DFT results

## ScRu₂Ge₂ (space group I4/mmm)
r2SCAN results
net spin moment: 0.00 μ_B/atom

## MgSn₃As₂Br₂ (space group R3m)
r²SCAN+rVV10 results
net spin moment: 0.00 μ_B/atom

## Sr₂Pb (space group Pnma)
r2SCAN results
net spin moment: 0.00 μ_B/atom

## Li₂MoTe₃ (space group P1)
r2SCAN results
net spin moment: 0.00 μ_B/atom

## Y₂PtP₂S (space group Cm)
r²SCAN+rVV10 results
net spin moment: 0.00 μ_B/atom

## Ca2TiF6 (space group Pmmn)
r²SCAN+U results
net spin moment: 0.00 μ_B/atom

## Ca₂NbMoO₆ (space group P2₁/c)
HSE06 results
net spin moment: 0.00 μ_B/atom

## monoclinic Y₂O₃ (space group C2/m)
r²SCANh results
net spin moment: 0.00 μ_B/atom